* KAgTe in P4/nmm: HSE06 calculated electronic band gap 1.59 eV
* CsLuO2 in P6_3/mmc, No. 194: PET-OMAD-S (machine-learned potential) minimum optical phonon frequency ω_min at the Γ point (imaginary modes negative) 55.21 cm-1
* SSeZr in Pnma, No. 62: r2SCAN cell parameter a 9.830 Å, unit cell dimension b 3.933 Å, c-axis length 6.798 Å, D_calc 5.111 g/cm³, mean NN distance 2.646 Å
* H2K2Te in C2/c, No. 15: PBEsol (remark: doubtful) electron effective mass 0.47 m0
* CHf3N2 in P-3m1, No. 164: r2SCAN (ρλ)_c 9.393 10⁻¹⁶ Ω m²
* C3Ti5W in P3m1, No. 156: r2SCAN volume 13.0 A^3/atom
* Co2MnSn4 in R-3m, No. 166: HSE06 calculated electronic band gap 0.00 eV
* indium monoxide (InO) in I4/mmm, No. 139: mBEEF volume 18.4 A^3/atom
* Mg3CdSSeTe2 in Cm, at 3 GPa: r2SCAN minimum optical phonon frequency ω_min at the Γ point (imaginary modes negative) 51.73 cm-1, ⟨ε_∞⟩ 5.065, static refractive index n(0) averaged over directions 2.251
* ordered Mg0.5Zn0.5Se in P-4m2, No. 115: r2SCAN cell parameter a 4.094 Å, c-axis length 5.828 Å, D_calc 4.209 g/cm³, mean NN distance 2.493 Å, shortest interatomic distance involving Zn 2.472 Å
* BeHg2S4Zn in P3m1, No. 156: PBEsol calculated direct gap E_g,dir 0.333 eV
* ZrInSi2 in P4/mmm: PBEsol volume 17.8 A^3/atom
* Cu2CdSiS2Te2 in Fmm2: PBEsol (remark: without LO-TO splitting) highest Γ-point phonon frequency 426 cm-1
* BiInNi in F-43m, No. 216, keeping the InNiSb lattice: LDA (VWN) density of electronic states g(E) within roughly 0.2 eV on either side of the Fermi level 0.388 states/eV per atom, ⟨v_F⟩ 8.035 10⁵ m/s, largest on-site spin moment 0.000 μ_B
* Au2In2TeSe3 in C2: PBEsol+D3(BJ) electron effective mass 0.21 m0
* Si3Y2 in Fdd2, No. 43: TM density of electronic states g(E) within roughly 0.2 eV on either side of the Fermi level 0.408 states/eV per atom
* LiO3Ru in Pmmm, No. 47, keeping the RuAgO3 lattice: PBEsol+DMFT largest long-lived d-shell local moment in the paramagnetic state 1.165 μ_B, maximum short-time (τ = 0) d-shell moment 1.950 μ_B
* Au3SbSeTe3 in R3m, No. 160: LDA enthalpy of formation 0.01 eV atom⁻¹
* VSeBr in P21/m, at 2 GPa: LDA net magnetic moment μ 0.64 μ_B/atom
* scheelite-type yttrium orthovanadate in I4_1/a, No. 88: SOGGA calculated electronic band gap 2.74 eV [experiment: YVO4 (I41/amd): band gap = 3.8 eV]
* ordered Ba0.75Sr0.25GaSi in P-6m2, No. 187: PET-OMAD-S (machine-learned potential) elastic Debye temperature θ_D 313.5 K
* CaHf2Pt2 in I4/mmm: HSEsol (remark: without LO-TO splitting) highest Γ-point phonon frequency 192 cm-1
* AgB2LiSe4 in I-4, No. 82: PBEsol (remark: without LO-TO splitting) highest Γ-point phonon frequency 597 cm-1
* half-Heusler MgPtSb in F-43m: WC (remark: doubtful: it includes the strain energy of another functional's geometry) enthalpy of formation -0.70 eV atom⁻¹
* BiTe2 in C2/m, No. 12: r2SCAN average Bi-site bond length (5 nearest neighbors) 3.123 Å
* ReSSe in C2/m, No. 12: r2SCAN+rVV10 average Re-site bond length (6 nearest neighbors) 2.469 Å
* Ge3Si5 in I-42m: HSE06 volume 21.1 A^3/atom
* Al3NiTi2 in R-3m, No. 166: r2SCAN enthalpy of formation -0.53 eV atom⁻¹
* Ag3TaTe4 in P-43m, No. 215: PET-OMat-S (machine-learned potential) (remark: without LO-TO splitting) highest Γ-point phonon frequency 192 cm-1
* WTiMo2Te8 in Pmm2: r2SCAN+rVV10 cell parameter a 3.574 Å, unit cell dimension b 14.04 Å, c-axis length 6.233 Å, D_calc 7.671 g/cm³, mean NN distance 2.729 Å
* CaBe in Pmma: mBEEF density of electronic states g(E) within roughly 0.4 eV on either side of the Fermi level 0.654 states/eV per atom
* AgAl7 in Fmmm, No. 69: PBEsol total EPC strength λ 0.491, mean free path l_e of conduction electrons at 300 K 12.50 nm